Calculated properties

According to r2SCAN+rVV10, tetragonal Bi$_{2}$SnCd(110) surface [I$\bar{4}$2d, #122] has a surface energy γ of 0.4 J/m^2.
According to r2SCAN+rVV10, monoclinic Be$_{3}$ZnCd$_{4}$S$_{8}$(021) surface [Pc, #7] has a surface energy γ of 0.6 J/m^2.